Simulation summary

r2SCAN gives orthorhombic Lu₄P₃Sb (Cmmm, No. 65) a density of states within about 0.2 eV of the Fermi level of 0.098 states/eV per atom, a shear modulus (Hill average) of 61.62 GPa, a Young's modulus (Hill average) of 149.1 GPa, a Poisson's ratio (Hill average) of 0.210, a longitudinal speed of sound in a polycrystal of 4.479 km/s and a transverse speed of sound in a polycrystal of 2.713 km/s.
HSE06 gives MgCd2Hg2Se5 (I-4m2) (-1.2% uniaxial strain along [110]) a volume of 29 Å³/atom.
rVV10 predicts that HfZrSnS6 (R3) (remark: doubtful: the gap is so narrow that the bands may be inverted) has a hole mass (harmonic mean over directions) of 0.677 m_e.
HSE06 gives monoclinic SnTaNbO₆ (Cm, No. 8) (biaxially strained by -1% in the (001) plane) a lattice constant a of 9.850 Å, a lattice constant b of 3.800 Å, a lattice constant c of 7.790 Å, a density of 6.011 g/cm³, a mean distance to the nearest neighbour of 1.890 Å and a shortest distance from Sn to its first shell of neighbours of 2.148 Å.